Calculated properties

compound, space group, theory, remark, magnetic moment per atom [Bohr magnetons per atom]
GeSiO4, "Cmmm, no. 65", r²SCAN, -, 0.00
Sr2ZrGeO6, I4/m, r²SCAN, -, 0.00
nickel scandium selenide (Ni2Sc2Se3), "Imm2, no. 44", r²SCAN, -, 0.00
sodium tin arsenide (NaSnAs), "P6_3mc, no. 186", r²SCAN, -, 0.00
Li-Nb-Pt-Zn compound LiNbPtZn, "F-43m, no. 216", r²SCAN, -, 0.00
Fe2SeS2, "Imm2, no. 44", r2SCAN+rVV10, -, 0.00
rubidium samarium copper selenide (RbSm2CuSe4), "Cmcm, no. 63", r²SCAN, 4f moments left out, 0.00
cesium hexachlorotungstate(IV), "I4/mmm, no. 139", r2SCAN+rVV10, -, 0.00
lithium vanadium chloride (Li2VCl6), "P-31m, no. 162", r²SCAN, -, 0.11
Ni-In compound Ni2In3, "P-3m1, no. 164", PBEsol, -, 0.00
Sr2GaSi3, P-6m2, r²SCAN, -, 0.00
filled skutterudite BaPt4Ge12, -, r²SCAN, -, 0.00